Simulation summary

- complexation reaction [Ir(H2O)6]³⁺ + C2O4²⁻ = [Ir(C2O4)(H2O)4]⁺ + 2 H2O in water, ligand, in any protonation state: oxalate: r²SCAN-D4/SMD//B3LYP-D4 with no outer waters (remark: the same calculation in ωB97M-V/SMD missed its lab check; the method's mean absolute error on like measurements is 10.1 log units) log10 of the association constant at 25 °C 28.4
- equilibrium [In(C6H4O2)2(H2O)2]⁻ + C6H4O2²⁻ ⇌ [In(C6H4O2)3]³⁻ + 2 H2O in aqueous solution, ligand, in any protonation state: catecholate: ωB97M-V/C-PCM//B3LYP-D4 with no outer waters (remark: the same calculation in ωB97M-V/SMD missed its lab check) log10 of the association constant at 25 °C 26.5